First-principles data

compound & symmetry & case & theory & remark & result \\
\hline
orthorhombic silver cadmium aluminum telluride (AgCdAlTe$_{3}$) & C222, #21 & - & r2SCANh & - & electronic part of the relative permittivity (ε$_{el}$) 7.09; lowest zone-center optical phonon frequency 32 cm-1; wavenumber of the highest vibrational mode at the Brillouin zone center with TO–LO splitting 334 cm-1 \\
rhombohedral rubidium indium oxide (RbInO$_{2}$) & R$\bar{3}$m, #166 & - & r²SCAN & - & net magnetization 0.00 μB/atom \\
tetragonal CuNpPO & P4/nmm, #129 & - & r²SCAN & - & largest site-resolved magnetic moment 2.81 Bohr magnetons; magnetisation μ$_{0M}$ 0.00 T; abs(P(E$_{F}$)) 0.00 %; lowest energy among non-FM spin configurations, referenced to FM -7 meV per magnetic atom \\
Al4Cr2O9 & P-3c1 & - & r2SCAN+U & - & calculated E$_{gap}$ 3.87 eV \\
CsAsTe2 & P21/c & - & Boltzmann equation in r2SCAN+rVV10 & - & r2SCAN BTE mode-averaged phonon linewidth normalized by frequency at 300 K 10.66 % \\
Zr5ZnSn3 & P63/mcm & - & r²SCAN & - & volume per atom 21.3 Å³/atom \\
Sr3CdO4 & R-3c & (0001) surface & r²SCAN & - & surface energy γ 0.50 J/m² \\
monoclinic Hg$_{3}$SeS$_{2}$ & C2, #5 & - & HSE06 & - & formation energy -0.26 eV atom⁻¹ \\
DyVO4 & I41/a & - & r²SCAN & 4f moments left out & net magnetization 0.00 μB/atom \\
tetragonal Hf$_{3}$SiO$_{8}$ & I$\bar{4}$2m, #121 & - & HSE06 & - & calculated minimum direct energy gap 6.57 eV \\
tetragonal mercury gold tin sulfide (HgAu$_{2}$SnS$_{4}$) & I$\bar{4}$2m, #121 & - & HSE06 & without spin-orbit coupling & calculated E$_{gap}$ 0.00 eV \\
orthorhombic ScAsTe & Pnma, #62 & - & TASK & - & calculated offset of the lowest direct gap above the band gap from the TASK meta-GGA 0.05 eV \\
cubic calcium ferrite & Fd$\bar{3}$m, #227 & - & r2SCAN+U & - & net magnetization 0.00 μB/atom \\
tetragonal scandium hafnium antimonide (ScHfSb) & P4/nmm, #129 & (001) face & r2SCAN+rVV10 & - & surface energy γ 0.99 J/m² \\
rhombohedral Hf$_{2}$PSe$_{2}$ & R$\bar{3}$m, #166 & - & r2SCAN+rVV10 & - & crystallographic density D$_{x}$ 8.28 g/cm3; energy relative to competing phases 14 meV per atom; E$_{coh}$ per atom 5.96 eV atom⁻¹; density of states at the Fermi level 0.25 per eV per atom \\
monoclinic zirconium titanium carbide (Zr$_{2}$Ti$_{2}$C$_{3}$) & C2/m, #12 & - & phonons alone in r2SCAN, at 300 K & - & r2SCAN electron mean free path at 300 K, including any spin-orbit correction 7.9 nm; phonon contribution to the electrical resistivity at 300 K 23.41 μΩ-cm \\
orthorhombic barium palladium silicide (BaPdSi$_{2}$) & Pmmn, #59 & - & r²SCAN & - & net magnetization 0.00 μB/atom \\
tetragonal strontium copper germanide (SrCuGe$_{3}$) & I4mm, #107 & - & r²SCAN & - & spectral bandwidth of optical hyperbolicity 0.00 eV; chroma in the L*a*b* color space 5; L* value 78; a* (CIE 1976 L*a*b*) 5; color coordinate b* -2; minimum plasma frequency over polarization directions 2.29 eV \\
Y3Pd3Ga8 & Immm & - & r²SCAN & - & calculated E$_{gap}$ 0.00 eV \\
double perovskite RuGdSr$_{2}$O$_{6}$ & - & - & r2SCAN, with HSE06's ε∞ & - & wavenumber of the highest vibrational mode at the Brillouin zone center with TO–LO splitting 745 cm-1 \\
Cu4CdZnSn2S8 & P-42m & - & r2SCAN+rVV10 & - & r2SCAN-BTE phonon thermal conductivity at 300 K, maximised over all directions 7.45 W/(m·K) \\
tetragonal Fe$_{2}$Pt intermetallic & I4/mmm, #139 & - & r²SCAN & - & largest site-resolved magnetic moment 3.06 Bohr magnetons; magnetisation μ$_{0M}$ 1.89 T; abs(P(E$_{F}$)) 73 %; lowest energy among non-FM spin configurations, referenced to FM 14 meV per magnetic atom \\
orthorhombic ordered ScSe$_{0.75}$S$_{0.25}$ & Cmmm, #65 & - & r²SCAN & - & volume per atom 19.7 Å³/atom \\
tetragonal ordered Mg$_{0.25}$Hg$_{0.25}$Zn$_{0.5}$Se & I$\bar{4}$2m, #121 & - & r2SCAN+rVV10 & - & volume per atom 24.8 Å³/atom \\